Computed values

Formula, Space group, Functional, Result
As2Sc2Zr, P4/mbm, r2SCAN, theoretical VBM–CBM gap 0.00 eV
K2Pd3S4, Fddd, r2SCAN, conduction-band density-of-states effective mass 3.6 m_e; effective density of states at the conduction band edge at 300 K 1.7e+20 cm^-3; spacing of the two lowest CBs 0.13 eV; hole effective mass mp* 6.9 m_e; density-of-states mass md* for holes 6.6 m_e; effective DOS Nv (T = 300 K) 4.3e+20 cm^-3
Ce2N2Se, P6_3/mmc, HSE06, theoretical direct band gap 1.88 eV; theoretical band gap with SOC 1.85 eV
Zn6InGa12, R-3m, r2SCAN, absolute value of eQV_zz/h at the indium nucleus 238 MHz; highest In NQR frequency 39.6 MHz
C10H14B2Cl4CuN2O4, P-1, r2SCAN+rVV10, Cu magnetic moment 0.59 μB
Ni9Si3Y, C2/m, r2SCAN, mean atoms-in-molecules (AIM) charge on Y 1.74 e; mean atoms-in-molecules (AIM) charge on Ni -0.27 e; mean atoms-in-molecules (AIM) charge on Si 0.23 e
B3InO6, Ibam, r2SCAN, effective electron mass in the c direction 0.38 m_e; electron effective mass along the b axis 0.66 m_e; electron m* (∥ a) 1.1 m_e
C28H26N2O4Ti, C2, HSE06, theoretical VBM–CBM gap 2.79 eV